Calculated properties

Compound, System, Functional, Remark, Result
thermal atomic layer deposition of TiSi₂ from TiCl₄ followed by SiH₃N(CH₃)₂ on the Si/Ti-terminated (131) surface of C54-TiSi₂ (indexed with a < b < c), "doses: 10 Pa for 2 s then 100 Pa for 10 s, with 5 s purges", a mean-field microkinetic model on optB88-vdW//rev-vdW-DF2 (worse than guessing on published processes), "this model missed its lab check; some by-products' volatility is assumed; saturation is unsure, as dense layers rebuild the surface; no growth of TiSi2, with solid SiC favoured; that may be false, as this functional puts deposition too far uphill", net Si growth per cycle (100 °C) 0.00 atoms/nm²; net Ti growth per cycle (100 °C) 0.00 atoms/nm²
"thermal ALD of TiSi on Si-terminated TiSi(210) (axes b < c < a) from Ti(N(CH3)2)3Cp, then SiHCl3, then H2", "doses: 10 Pa for 2 s then 100 Pa for 10 s then 100 Pa for 10 s, with 5 s purges", a mean-field microkinetic model on rev-vdW-DF2 (worse than guessing on published processes), "this model missed its lab check; the model has no sink for the precursor's carbon, so any that stays limits growth; some by-products' volatility is assumed; etching, with solid TiN favoured; that may be false, as this functional puts deposition too far uphill; etching may be this functional's error", net Si growth per cycle (300 °C) -0.18 atoms/nm²; net Ti growth per cycle (300 °C) -0.18 atoms/nm²; net Si growth per cycle (400 °C) -2.4 atoms/nm²; net Ti growth per cycle (400 °C) -2.4 atoms/nm²